First-principles data

Q: What does HSE06 on r2SCAN geometries give for interstitial Ca at the perfect 60° dislocation in Si in Fd-3m (Burgers vector 1/2⟨110⟩, line along ⟨110⟩, glide plane (111), core structure: glide set, with a 5/7 ring and its core atoms paired along the line, one defect per 15.4 Å of line) (remark: not checked against measurements)?
A: The equilibrium charge state q at the dislocation core for EF = E_VBM + Eg/2 is 2 e, the equilibrium charge state q in the bulk for EF = E_VBM + Eg/2 is 2 e and the (+2/+1) transition level above the bulk valence band maximum for the defect in bulk material is 0.92 eV.

Task: estimate the PBEsol on r2SCAN geometries result for an excess W atom dissolved in OSG (SiCOH) with 1 methyl : 3 Si (electron chemical potential at midgap) (remark: not checked against measurements; the glass is a bond-switching model; a higher charge may be more stable; no lower charge was tried).
Answer: preferred charge state 0.00 e

Q: What does HSE06 on r2SCAN geometries give for C interstitial at the Si core of the vacancy-type Frank partial in SiC (silicon carbide) in P6_3mc, #186 (4H polytype, b = 1/4[0001], line direction ⟨11-20⟩, fault plane (0001), lowest-energy core found, one defect every 12.3 Å along the line) (remark: not checked against measurements)?
A: The equilibrium charge state q at the dislocation core for EF = E_VBM + Eg/2 is 0.00 e, the equilibrium charge state q in the bulk for EF = E_VBM + Eg/2 is 0.00 e, the Fermi level above the bulk VBM at which the defect at the core changes between charge states +2 and 0 is 1.11 eV, the Fermi level above the bulk VBM at which the defect at the core changes between charge states 0 and -1 is 1.95 eV, the (+2/+1) transition level above the bulk valence band maximum for the defect in bulk material is 0.99 eV and the (+1/0) transition level above the bulk valence band maximum for the defect in bulk material is 1.52 eV.

Task: estimate the r2SCAN meta-GGA result for interstitially incorporated Ni in amorphous InGaZnO4 (electron chemical potential at midgap) (remark: not checked against measurements; a learned potential made the glass).
Answer: preferred charge state 2 e

Task: estimate the HSE06 on r2SCAN geometries result for a single Sb impurity in hydrogenated a-SiC with 42% H (electron chemical potential at midgap) (remark: not checked against measurements; the glass is a bond-switching model).
Answer: preferred charge state 0.00 e

Q: What does HSE06 on r2SCAN geometries give for In_Al at the Al core of the 90° Shockley partial dislocation in AlAs (aluminum arsenide) in F-43m, #216 (Burgers vector 1/6⟨112⟩, line along ⟨110⟩, glide plane (111), core structure: glide set, with the double-period reconstruction, one defect per 16.1 Å of line) (remark: not checked against measurements)?
A: The equilibrium charge state q at the dislocation core for EF = E_VBM + Eg/2 is 0.00 e and the equilibrium charge state q in the bulk for EF = E_VBM + Eg/2 is 0.00 e.

Q: What does r2SCAN+rVV10 on r2SCAN geometries give for an extra Al atom in amorphous GeS2 (Fermi level at mid-gap) (remark: not checked against measurements; a learned potential made the glass; the cell was lower at charge 0, which isn't counted; the guest binds to a flaw of the glass in some cells)?
A: The preferred charge state is 1 e.

Task: estimate the HSE06 on r2SCAN geometries result for Mg interstitial at a threading edge dislocation in AlN (aluminum nitride) in P6_3mc, #186 (Burgers vector 1/3⟨11-20⟩, line along [0001], glide plane (1-100), core structure: 4 ring, one defect per 10.0 Å of line) (remark: not checked against measurements).
Answer: equilibrium charge state q at the dislocation core for EF = E_VBM + Eg/2 0.00 e, equilibrium charge state q in the bulk for EF = E_VBM + Eg/2 2 e, Fermi level above the bulk VBM at which the defect at the core changes between charge states +2 and +1 2.06 eV, Fermi level above the bulk VBM at which the defect at the core changes between charge states +1 and 0 2.26 eV, Fermi level above the bulk VBM at which the defect at the core changes between charge states 0 and -1 3.23 eV and (+2/0) transition level above the bulk valence band maximum for the defect in bulk material 4.67 eV

Task: estimate the r2SCAN meta-GGA result for a single Co interstitial in amorphous sp² BN (electron chemical potential at midgap) (remark: not checked against measurements; the glass is a bond-switching model; no lower charge was tried; the guest binds to a flaw of the glass in some cells).
Answer: preferred charge state -1 e

Q: What does PBEsol on r2SCAN geometries give for an Sn atom dissolved interstitially in amorphous SiOCN with 11% H content (electron chemical potential at midgap) (remark: not checked against measurements; the glass is a bond-switching model; no lower charge was tried)?
A: The preferred charge state is 0.00 e.

Q: What does HSE06 on r2SCAN geometries give for interstitial Mg at the threading edge (a-type) dislocation in GaN in P63mc (Burgers vector 1/3⟨11-20⟩, line along [0001], glide plane (1-100), core structure: 8 ring, one defect per 10.4 Å of line) (remark: not checked against measurements)?
A: The equilibrium charge state q at the dislocation core for EF = E_VBM + Eg/2 is 1 e, the Fermi level above the bulk VBM at which the defect at the core changes between charge states +2 and +1 is 1.58 eV and the Fermi level above the bulk VBM at which the defect at the core changes between charge states +1 and 0 is 1.66 eV.